Simulation summary

According to r²SCAN+rVV10 with HSE06 band edges, Fm-3m Mg2Sn(111) on Fm-3m NaBr(100) has a valence offset (film less substrate) of 4.50 eV and a conduction offset (film less substrate) of -0.792 eV.
At the r²SCAN+rVV10 level, a Ta2Se(001) (P4/nmm)/Bi2SiO5(100) (Cmc21) junction (remark: this method failed a lab check: work of separation) shows a work of separation of 0.366 J/m².
At the r²SCAN+rVV10 with HSE06 band edges level, the BN(0001) (P63/mmc)/Cs2HgO2(001) (I4/mmm) heterojunction shows a valence offset (film less substrate) of -2.88 eV and a conduction offset (film less substrate) of -0.774 eV.
At the r²SCAN+rVV10 level, a LaRh(010) (Cmcm)/V8N(100) (P42/mnm) junction shows a work of separation of 2.90 J/m², a shortest distance across of 2.46 Å and a contact potential of -1.93 eV.
According to r²SCAN+rVV10 with HSE06 band edges, the IrO2(101) (P42/mnm)/BaPdS2(010) (Cmcm) interface (remark: this method failed a lab check: a barrier's change between two metals on one substrate) has an electron barrier of 0.318 eV and a hole barrier of 0.884 eV.
At the DFT (r2SCAN) level, the calcium aluminum silicide Ca3AlSi3 (space group Imm2, no. 44) shows a formation energy of -0.5 eV/atom.
According to r²SCAN+rVV10, an Au(111) (Fm-3m)/BiNbO4(010) (Pnna) junction (remark: this method failed a lab check: work of separation) has a work of separation of 0.465 J/m².
At the r²SCAN+rVV10 with HSE06 band edges level, C2/m Lu2Si2O7(010) on P42/mnm SnO2(110) shows a valence offset (film less substrate) of 0.398 eV and a conduction offset (film less substrate) of 4.27 eV.
According to HSE06 + spin-orbit coupling, the In0.0625Al0.5Ga0.4375As/In0.5625Al0.1875Ga0.25As0.8125P0.1875 interface (substrate: InP(001)) has an electron barrier from the first layer into the second of -0.428 eV, a hole barrier from the first layer into the second of 0.0503 eV, a computed first layer's gap of 1.40 eV and a computed second layer's gap of 1.02 eV.
At the r²SCAN+rVV10 with HSE06 band edges level, the CuScO2(10-10) (P63/mmc)/MoSe2(0001) (P63/mmc) heterojunction shows a valence offset (film less substrate) of -0.276 eV and a conduction offset (film less substrate) of 1.98 eV.
At the r²SCAN+rVV10 level, Fe(110) on a Sc2O3(110) substrate shows a spacing of 1.78 Å.
According to r²SCAN+rVV10, the 2D heterostructure ZrNCl/BiI3 has a binding energy of 9.98 meV/Å², a spacing of 3.58 Å and an interface dipole of -0.0296 eV.